Within r²SCAN, Y2PdO4 [Pbca] (at 600 K) is found to have a frequency below which heat is carried in 100 nm grains (50%) of 95 cm-1 and a frequency below which heat is carried in 100 nm grains (90%) of 388 cm-1. zinc-blende ZnPo (at 300 kelvin) was studied in r2SCAN+rVV10, where its frequency below which heat is carried in 100 nm grains (50%) equals 37 cm-1 and its frequency below which heat is carried in 100 nm grains (90%) equals 77 cm-1. W3MoSe4S4 [P3m1, No. 156] (at 600 kelvin) was studied in r2SCAN+rVV10, where its frequency below which heat is carried in 100 nm grains (50%) equals 98 cm-1 and its frequency below which heat is carried in 100 nm grains (90%) equals 142 cm-1. Ca2HoTaO6 [P2_1/c, No. 14] (at 600 kelvin) was studied in r²SCAN, where its frequency below which heat is carried in 100 nm grains (50%) equals 69 cm-1 and its frequency below which heat is carried in 100 nm grains (90%) equals 315 cm-1. Within r2SCAN+rVV10, WMoTe2S2 [P-6m2] (at 600 K) is found to have a frequency below which heat is carried in 100 nm grains (50%) of 89 cm-1 and a frequency below which heat is carried in 100 nm grains (90%) of 131 cm-1. Within r²SCAN, K2NiF4-type dicalcium silicate (at 300 kelvin) is found to have a frequency below which heat is carried in 100 nm grains (50%) of 168 cm-1 and a frequency below which heat is carried in 100 nm grains (90%) of 482 cm-1. Within r²SCAN, La2CuAlS5 [Cmc2_1, No. 36] (at 300 kelvin) is found to have a frequency below which heat is carried in 100 nm grains (50%) of 68 cm-1 and a frequency below which heat is carried in 100 nm grains (90%) of 179 cm-1. Sc2TeS2 [Immm, No. 71] (at 600 kelvin) was studied in r2SCAN+rVV10, where its frequency below which heat is carried in 100 nm grains (50%) equals 88 cm-1 and its frequency below which heat is carried in 100 nm grains (90%) equals 213 cm-1. Within r2SCAN+U, Ba2Fe3O8 [P-1, No. 2] (at 300 kelvin) is found to have a frequency below which heat is carried in 100 nm grains (50%) of 62 cm-1 and a frequency below which heat is carried in 100 nm grains (90%) of 404 cm-1. MgAl2Te3Se [P1, No. 1] (at 600 kelvin) was studied in r2SCAN+rVV10, where its frequency below which heat is carried in 100 nm grains (50%) equals 41 cm-1 and its frequency below which heat is carried in 100 nm grains (90%) equals 89 cm-1. Within r²SCAN, AgAlSiS4 [I-4, No. 82] (at 600 kelvin) is found to have a frequency below which heat is carried in 100 nm grains (50%) of 41 cm-1 and a frequency below which heat is carried in 100 nm grains (90%) of 240 cm-1. Within r2SCAN+rVV10, cadmium phosphorus triselenide [R-3, No. 148] (at 300 kelvin) is found to have a frequency below which heat is carried in 100 nm grains (50%) of 38 cm-1 and a frequency below which heat is carried in 100 nm grains (90%) of 106 cm-1.